Calculated properties

Sc2NiS (Cmcm, orthorhombic) by r2SCAN meta-GGA → V/N 17.2 Å³ per atom